At the DFT-r2SCAN level, Sr2Pd6As5 (I4/mmm) shows an ωp of 4.27 eV, a r.m.s. Fermi speed of 5.27 ×10⁵ m/s, a ρ0 × λ of 14.9 ×10⁻¹⁶ Ω m², a minimum plasma frequency of 3.62 eV, a largest intraband plasma frequency of 4.56 eV and an electrical resistivity times electron mean free path (ρ·λ) for transport along the best axis of 13.4 ×10⁻¹⁶ Ω m².
At the r2SCAN+rVV10 level, orthorhombic Y4BiSe2 (Cmcm) shows an ωp of 2.03 eV, a r.m.s. Fermi speed of 3.13 ×10⁵ m/s, a ρ0 × λ of 40.7 ×10⁻¹⁶ Ω m², a minimum plasma frequency of 1.74 eV, a largest intraband plasma frequency of 2.27 eV and an electrical resistivity times electron mean free path (ρ·λ) for transport along the best axis of 33.4 ×10⁻¹⁶ Ω m².
According to DFT-r2SCAN, tetragonal Ta4Ru5Ga (P4/mmm) has an ωp of 3.93 eV, a r.m.s. Fermi speed of 3.85 ×10⁵ m/s, a ρ0 × λ of 14.3 ×10⁻¹⁶ Ω m², a minimum plasma frequency of 1.49 eV, a largest intraband plasma frequency of 4.70 eV and an electrical resistivity times electron mean free path (ρ·λ) for transport along the best axis of 10.4 ×10⁻¹⁶ Ω m².
According to DFT-r2SCAN, CaZn2Ga3 (P6/mmm) has an ωp of 7.58 eV, a r.m.s. Fermi speed of 11.5 ×10⁵ m/s, a ρ0 × λ of 10.2 ×10⁻¹⁶ Ω m², a minimum plasma frequency of 7.57 eV, a largest intraband plasma frequency of 7.59 eV and an electrical resistivity times electron mean free path (ρ·λ) for transport along the best axis of 10.2 ×10⁻¹⁶ Ω m².
At the DFT-r2SCAN level, tetragonal Y2RuRh (P4/mmm) shows an ωp of 5.85 eV, a r.m.s. Fermi speed of 7.80 ×10⁵ m/s, a ρ0 × λ of 11.6 ×10⁻¹⁶ Ω m², a minimum plasma frequency of 5.72 eV, a largest intraband plasma frequency of 5.92 eV and an electrical resistivity times electron mean free path (ρ·λ) for transport along the best axis of 11.3 ×10⁻¹⁶ Ω m².
According to DFT-r2SCAN, Ca2Mn3CuGe4 (P-4m2) has an ωp of 2.43 eV, a r.m.s. Fermi speed of 4.12 ×10⁵ m/s, a ρ0 × λ of 40.0 ×10⁻¹⁶ Ω m², a minimum plasma frequency of 1.30 eV, a largest intraband plasma frequency of 2.83 eV and an electrical resistivity times electron mean free path (ρ·λ) for transport along the best axis of 30.6 ×10⁻¹⁶ Ω m².
At the DFT-r2SCAN level, MnRh2Te2Se2 (C2/m) shows an ωp of 0.74 eV, a r.m.s. Fermi speed of 2.63 ×10⁵ m/s, a ρ0 × λ of 259 ×10⁻¹⁶ Ω m², a minimum plasma frequency of 0.61 eV, a largest intraband plasma frequency of 0.87 eV and an electrical resistivity times electron mean free path (ρ·λ) for transport along the best axis of 188 ×10⁻¹⁶ Ω m².
At the DFT-r2SCAN level, monoclinic Pd6PtAu2 (C2/m) shows an ωp of 4.69 eV, a r.m.s. Fermi speed of 3.42 ×10⁵ m/s, a ρ0 × λ of 10.4 ×10⁻¹⁶ Ω m², a minimum plasma frequency of 4.46 eV, a largest intraband plasma frequency of 5.10 eV and an electrical resistivity times electron mean free path (ρ·λ) for transport along the best axis of 9.39 ×10⁻¹⁶ Ω m².
At the DFT-r2SCAN level, CaMgAuGa (C2/m) shows an ωp of 4.04 eV, a r.m.s. Fermi speed of 5.88 ×10⁵ m/s, a ρ0 × λ of 19.1 ×10⁻¹⁶ Ω m², a minimum plasma frequency of 3.75 eV, a largest intraband plasma frequency of 4.37 eV and an electrical resistivity times electron mean free path (ρ·λ) for transport along the best axis of 17.4 ×10⁻¹⁶ Ω m².
According to r2SCAN+rVV10, monoclinic La4AuTe2Se (P2/m) has an ωp of 2.48 eV, a r.m.s. Fermi speed of 2.92 ×10⁵ m/s, a ρ0 × λ of 26.3 ×10⁻¹⁶ Ω m², a minimum plasma frequency of 1.89 eV, a largest intraband plasma frequency of 3.04 eV and an electrical resistivity times electron mean free path (ρ·λ) for transport along the best axis of 17.5 ×10⁻¹⁶ Ω m².
According to DFT-r2SCAN, trigonal La2Au2SnSi (P3m1) has an ωp of 1.79 eV, a r.m.s. Fermi speed of 3.03 ×10⁵ m/s, a ρ0 × λ of 56.5 ×10⁻¹⁶ Ω m², a minimum plasma frequency of 0.87 eV, a largest intraband plasma frequency of 2.10 eV and an electrical resistivity times electron mean free path (ρ·λ) for transport along the best axis of 43.4 ×10⁻¹⁶ Ω m².
According to DFT-r2SCAN, tetragonal MgZr2Ir3 (P4/mmm) has an ωp of 4.78 eV, a r.m.s. Fermi speed of 5.24 ×10⁵ m/s, a ρ0 × λ of 13.1 ×10⁻¹⁶ Ω m², a minimum plasma frequency of 3.73 eV, a largest intraband plasma frequency of 6.37 eV and an electrical resistivity times electron mean free path (ρ·λ) for transport along the best axis of 7.36 ×10⁻¹⁶ Ω m².